| formula | space group | case | method | result | lab value |
|---|---|---|---|---|---|
| V₅Ge₃ | I4/mcm | - | r²SCAN | bulk modulus 144 GPa | - |
| Cs2O2 | Immm | - | HSE | theoretical band gap 3.1 eV | - |
| CuFeO(AsO₄) | C2/c | - | r²SCAN+U | largest altermagnetic splitting 0.33 eV; mean altermagnetic splitting 0.065 eV; lead of the best altermagnetic order over the best other 17.1 meV per magnetic atom | - |
| ordered Cs₀.₅K₀.₅FeS₂ | Cmc2₁ | - | r²SCAN | formation energy -1.1 eV per atom | - |
| NaMg₂PS | P3m1 | - | r²SCAN | density 2.07 g/cm³; energy above competing phases 17 meV/atom | - |
| Pt2MnGa | I4/mmm | - | GGA-PBE | density 14.37 g/cm³; energy above competing phases 28 meV/atom; cohesive energy 4.92 eV/atom; states at Fermi level 0.26 per eV per atom | - |
| alpha-CsCl | Pm-3m | - | r²SCAN+rVV10 | formation energy -2.3 eV per atom | formation enthalpy -443 kJ/mol (CsCl type) |
| KLaTaMoO₆ | C2/c | - | r²SCAN | volume 13 Å³ per atom | - |
| EuIrSi₃ | I4mm | - | r²SCAN | largest atomic moment 6.66 μB; magnetisation 0.00 T; size of the spin polarisation at Fermi level 0.0 % | - |
| Al₂O₂ClF | P1̄ | - | r²SCAN+rVV10 | magnetic moment 0.0 μB per atom | - |
| NaZr₂VF₁₁ | C2/m | - | r²SCAN+U | spin polarisation of a current along its best direction 0.0 %; largest altermagnetic splitting 0.00 eV; mean altermagnetic splitting 0.000 eV | - |
| EuGa₃ | Pm3̄m | - | r²SCAN | formation energy -0.4 eV per atom | - |
| Cu₂UCl₆ | P6̄2m | - | r²SCAN+rVV10 | shear modulus 20 GPa; Young's modulus 55 GPa | - |
| Ba3WO6 | I4/m | - | HSE | volume 17 Å³ per atom | - |
| Cs₂Hg₃Te₄ | Pbcn | - | r²SCAN+rVV10 | bulk modulus 19 GPa | - |
| Sc₂Ir₃Si₅ | C2/c | - | r²SCAN | magnetic moment 0.0 μB per atom | - |
| GaNbO₄ | P2/c | - | r²SCAN | density 5.91 g/cm³; energy above competing phases -11 meV/atom; cohesive energy 6.00 eV/atom | - |
| B₃CN₃ | R3m | - | r²SCAN | theoretical band gap 4.5 eV | - |
| SrNi₅GeSi₂ | Cmcm | NSP calculation | r²SCAN | volume 14 Å³ per atom | - |
| CsMn₂Bi₂ | C2/m | - | r²SCAN | volume 34 Å³ per atom | - |
| Ba2Cd15Zn2 | R-3m | - | r²SCAN | formation energy -0.2 eV per atom | - |
| RbLuCdF₆ | P6̄ | - | HSE | theoretical band gap 7.1 eV | - |
| RbNa5Bi2 | P3m1 | - | HSE | theoretical least direct gap 0.12 eV; theoretical band gap with spin-orbit coupling 0.00 eV | - |
| Li₇AlSi | P3m1 | - | GGA-PBE | magnetic moment 0.0 μB per atom | - |